Task: estimate the r2SCAN+rVV10 result for Li5Cu2Si2 in P-3m1.
Answer: width of the clear window above the lowest plasmon 0.00 eV, width of the hyperbolic range of photon energy 0.36 eV, chroma C* 36, lightness L* 78, redness a* -1 and yellowness b* 36

Task: estimate the r2SCAN+rVV10 result for Cu2TlS2 in No. 139.
Answer: width of the clear window above the lowest plasmon 0.57 eV, width of the hyperbolic range of photon energy 0.15 eV, chroma C* 12, lightness L* 63, redness a* -9 and yellowness b* 8

Q: What does r2SCAN+rVV10 give for Cu2Li5Ge2 in No. 164?
A: The width of the clear window above the lowest plasmon is 0.00 eV, the width of the hyperbolic range of photon energy is 0.00 eV, the chroma C* is 38, the lightness L* is 79, the redness a* is 5 and the yellowness b* is 38.

Task: estimate the DFT-r2SCAN result for SrWO2N in Pmma.
Answer: width of the clear window above the lowest plasmon 1.50 eV, width of the hyperbolic range of photon energy 0.48 eV, chroma C* 34, lightness L* 64, redness a* 20 and yellowness b* 28

Q: What does DFT-r2SCAN give for LiCaTl in P-6m2?
A: The width of the clear window above the lowest plasmon is 0.00 eV, the width of the hyperbolic range of photon energy is 0.00 eV, the chroma C* is 12, the lightness L* is 86, the redness a* is -3 and the yellowness b* is 12.

Q: What does DFT-r2SCAN give for copper(II) sulfide in No. 187?
A: The width of the clear window above the lowest plasmon is 0.47 eV, the width of the hyperbolic range of photon energy is 0.90 eV, the chroma C* is 17, the lightness L* is 52, the redness a* is -4 and the yellowness b* is -16.

Q: What does r2SCAN+rVV10 give for HfTiCCl2 in P3m1?
A: The width of the clear window above the lowest plasmon is 0.00 eV, the width of the hyperbolic range of photon energy is 1.04 eV, the chroma C* is 17, the lightness L* is 58, the redness a* is 16 and the yellowness b* is 6.

Q: What does r2SCAN+rVV10 give for BaGeH in No. 63?
A: The width of the clear window above the lowest plasmon is 0.54 eV, the width of the hyperbolic range of photon energy is 0.61 eV, the chroma C* is 10, the lightness L* is 59, the redness a* is 0.00 and the yellowness b* is -10.

Task: estimate the DFT-r2SCAN result for Cu3S2 in No. 194.
Answer: width of the clear window above the lowest plasmon 0.26 eV, width of the hyperbolic range of photon energy 0.37 eV, chroma C* 7, lightness L* 51, redness a* -7 and yellowness b* 0.00

Q: What does DFT-r2SCAN give for L21 Ni2MgSb?
A: The width of the clear window above the lowest plasmon is 0.00 eV, the width of the hyperbolic range of photon energy is 0.00 eV, the chroma C* is 14, the lightness L* is 82, the redness a* is -8 and the yellowness b* is 12.

Task: estimate the r2SCAN+rVV10 result for NbTaCa2N4 in No. 166.
Answer: width of the clear window above the lowest plasmon 0.00 eV, width of the hyperbolic range of photon energy 0.38 eV, chroma C* 16, lightness L* 59, redness a* -16 and yellowness b* -2

Q: What does DFT-r2SCAN give for Ta4N5 in No. 87?
A: The width of the clear window above the lowest plasmon is 0.00 eV, the width of the hyperbolic range of photon energy is 0.81 eV, the chroma C* is 8, the lightness L* is 85, the yellowness b* is 8 and the least plasma energy over polarisations is 2.97 eV.

Task: estimate the r2SCAN+rVV10 result for NbTe4 in P4/mcc.
Answer: width of the clear window above the lowest plasmon 0.16 eV, width of the hyperbolic range of photon energy 0.01 eV, chroma C* 1, lightness L* 72, redness a* -1 and yellowness b* -1

Task: estimate the r2SCAN+rVV10 result for YBF in No. 63.
Answer: width of the clear window above the lowest plasmon 0.47 eV, width of the hyperbolic range of photon energy 1.82 eV, chroma C* 26, lightness L* 65, redness a* 8 and yellowness b* 25

Q: What does r2SCAN+rVV10 give for ZnCdLi2 in No. 216?
A: The width of the clear window above the lowest plasmon is 0.00 eV, the width of the hyperbolic range of photon energy is 0.00 eV, the chroma C* is 25, the lightness L* is 95, the redness a* is -8 and the yellowness b* is 24.

Task: estimate the r2SCAN+rVV10 result for RbScBr3 in P63/mmc.
Answer: width of the clear window above the lowest plasmon 3.44 eV, width of the hyperbolic range of photon energy 1.11 eV, chroma C* 4, lightness L* 31, redness a* 1 and yellowness b* -4

Q: What does DFT-r2SCAN give for MgBiBa2O6 in No. 225?
A: The width of the clear window above the lowest plasmon is 1.85 eV, the width of the hyperbolic range of photon energy is 0.00 eV, the chroma C* is 9, the lightness L* is 35, the redness a* is -6 and the yellowness b* is -7.

Task: estimate the DFT-r2SCAN result for AcB6 in Im-3m.
Answer: width of the clear window above the lowest plasmon 0.00 eV, width of the hyperbolic range of photon energy 0.00 eV, chroma C* 12, lightness L* 90, redness a* -7 and yellowness b* 9

Task: estimate the r2SCAN+rVV10 result for Na3MgP in P4/nmm.
Answer: width of the clear window above the lowest plasmon 0.00 eV, width of the hyperbolic range of photon energy 0.55 eV, chroma C* 20, lightness L* 63, redness a* -1 and yellowness b* 20

Task: estimate the r2SCAN+rVV10 result for Hf2InN3 in No. 166.
Answer: width of the clear window above the lowest plasmon 0.27 eV, width of the hyperbolic range of photon energy 0.00 eV, chroma C* 9, lightness L* 62, redness a* 8 and yellowness b* 2

Task: estimate the r2SCAN+rVV10 result for NaZn2Bi2 in I4/mmm.
Answer: width of the clear window above the lowest plasmon 0.00 eV, width of the hyperbolic range of photon energy 1.27 eV, chroma C* 19, lightness L* 61, redness a* 0.00 and yellowness b* -19

Q: What does DFT-r2SCAN give for Ti2BiNCl2 in No. 164?
A: The width of the clear window above the lowest plasmon is 0.00 eV, the width of the hyperbolic range of photon energy is 1.88 eV, the chroma C* is 21, the lightness L* is 82, the redness a* is -5 and the yellowness b* is 21.

Q: What does DFT-r2SCAN give for CdMgLi2 in No. 216?
A: The width of the clear window above the lowest plasmon is 0.00 eV, the width of the hyperbolic range of photon energy is 0.00 eV, the chroma C* is 50, the lightness L* is 72, the redness a* is 46 and the yellowness b* is -19.

Task: estimate the DFT-r2SCAN result for NaOsO2Cl2 in Amm2.
Answer: width of the clear window above the lowest plasmon 0.50 eV, width of the hyperbolic range of photon energy 2.31 eV, chroma C* 58, lightness L* 82, redness a* -14 and yellowness b* 56

Task: estimate the r2SCAN+rVV10 result for Cu2BaP2 in No. 139.
Answer: width of the clear window above the lowest plasmon 0.00 eV, width of the hyperbolic range of photon energy 0.06 eV, chroma C* 9, lightness L* 54, redness a* 5 and yellowness b* -8

Q: What does DFT-r2SCAN give for Ti2Sc3N5 in No. 166?
A: The width of the clear window above the lowest plasmon is 0.00 eV, the width of the hyperbolic range of photon energy is 0.00 eV, the chroma C* is 2, the lightness L* is 50, the redness a* is 1 and the yellowness b* is -2.

Task: estimate the r2SCAN+rVV10 result for Zr2SrN3 in No. 164.
Answer: width of the clear window above the lowest plasmon 0.00 eV, width of the hyperbolic range of photon energy 0.00 eV, chroma C* 26, lightness L* 40, redness a* 9 and yellowness b* -25

Q: What does DFT-r2SCAN give for Zr2YS4 in No. 12?
A: The width of the clear window above the lowest plasmon is 0.00 eV, the width of the hyperbolic range of photon energy is 0.76 eV, the chroma C* is 29, the lightness L* is 64, the redness a* is 7 and the yellowness b* is 28.

Task: estimate the DFT-r2SCAN result for Sn2LiAs2 in No. 166.
Answer: width of the clear window above the lowest plasmon 0.06 eV, width of the hyperbolic range of photon energy 0.00 eV, chroma C* 3, lightness L* 71, redness a* -1 and yellowness b* -3

Q: What does DFT-r2SCAN give for Ti2AlO5 in No. 63?
A: The width of the clear window above the lowest plasmon is 0.00 eV, the width of the hyperbolic range of photon energy is 0.00 eV, the chroma C* is 8, the lightness L* is 37, the redness a* is -2 and the yellowness b* is -8.

Q: What does DFT-r2SCAN give for PdAl2 in Fm-3m?
A: The width of the clear window above the lowest plasmon is 0.00 eV, the width of the hyperbolic range of photon energy is 0.00 eV, the chroma C* is 37, the lightness L* is 94, the redness a* is -10 and the yellowness b* is 35.

Q: What does DFT-r2SCAN give for Nb2K2O5 in No. 123?
A: The width of the clear window above the lowest plasmon is 1.19 eV, the width of the hyperbolic range of photon energy is 0.76 eV, the chroma C* is 24, the lightness L* is 57, the redness a* is 7 and the yellowness b* is 24.